Simulation summary

Cd2Hg2Mg3Se10Zn3 (space group #6) | r2SCAN50 (remark: doubtful: it includes the strain energy of another functional's geometry) | ΔH_mix relative to CdHgZn3Se5 (R3m) and CdHgMg3Se5 (R3m) 3.915 meV/atom